Calculated properties

| Compound | Symmetry | Theory | G$_{Hill}$ [GPa] | Aggregate Young's modulus Y (VRH) [GPa] | Second-order elastic constant C$_{11}$ [GPa] | Second-order elastic constant C$_{12}$ [GPa] | Second-order elastic constant C$_{13}$ [GPa] | Second-order elastic constant C$_{33}$ [GPa] |
|---|---|---|---|---|---|---|---|---|
| Ag1 Ba2 Cu2 | R$\bar{3}$m | PET-MAD-S 1.6 (machine-learned potential) | 6.64 | 17.85 | 51.08 | 32.61 | 1.05 | 25.35 |
| Cd1 S4 Se4 Zn7 | P3m1 | PET-OMat-S (machine-learned potential) | 27.74 | 71.99 | 96.87 | 43.12 | 34.42 | 116.2 |
| ordered In$_{0.8}$Al$_{0.2}$Bi | I$\bar{4}$ | SevenNet-0 (machine-learned potential) | 10.27 | 27.82 | 43.81 | 24.96 | 26.59 | 41.86 |
| In1 Li1 Se1 Te1 | R3m | PET-OMat-S (machine-learned potential) | 9.22 | 23.90 | 46.98 | 19.80 | 8.24 | 24.19 |